* thermal atomic layer deposition of ruthenium on Ru(0001) with RuCp(CO)2Me as the precursor and CH3CH2OH as the co-reactant, doses: 10 Pa for 2 s then 100 Pa for 10 s, with 5 s purges: a mean-field microkinetic model on RPBE//rev-vdW-DF2 (worse than guessing on published processes) (remark: this model missed its lab check; the model has no sink for the precursor's carbon, so any that stays limits growth; no growth of Ru, with solid C favoured; that may be false, as this functional puts deposition too far uphill; not yet steady) net Ru growth per cycle (100 °C) 0.011 atoms/nm²